Computed values

compound	symmetry	system	theory	volume [A^3/atom]
AlFeRuTi	F-43m	-	PET-OMat-S (machine-learned potential)	13.3
Rb3S4Ta	I-43m	-	AM05	33.4
NTa2	P-31m	ε_[1-100] = +1.2%, uniaxial	r²SCAN	13.4
Co7Mo3NbW2	R3m	-1.2% (0001) biaxial strain	PET-OMat-S (machine-learned potential)	12.7